When Sr3Cu2O4 (Cmcm, no. 63) is calculated with r²SCAN, the maximum atomic magnetic moment μ_max is 0.47 Bohr magnetons and the energy change from FM to the most stable non-FM ordering is -74 meV per magnetic atom.
We ran r²SCAN+rVV10 on NiGaTe2 (P-3m1, no. 164) and found that its average volume per atom is 26.1 Å³ per atom.
When Ta2Nb4C5 (C2/m, no. 12) is calculated with r²SCAN, the K_0 is 259 GPa.
We ran r²SCAN+rVV10 on HfMoO5 (P21/c) and found that its formation energy is -2.81 eV atom⁻¹.
We ran r²SCAN on Li2Cu2O3 (Immm, no. 71) and found that its magnetization M is 0.00 μB/atom.
When MnFe2Pd (Immm) is calculated with r²SCAN, the energy lowering from the most stable collinear to a spiral spin structure is 0.0 meV per magnetic atom, the twist rate of the spin spiral is 0 ° per nm, the departure from collinearity between the closest mutually rotated neighbouring moments in the spiral is 0.00 deg and the fractional lowering of the spin-twist energy by competing exchange is 25 %.
We ran r²SCAN on Mn4NiSi5 (P212121) and found that its average volume per atom is 11.6 Å³ per atom.
We ran r²SCAN+rVV10 on LaGa2P3 (Imm2, no. 44) and found that its magnetization M is 0.00 μB/atom.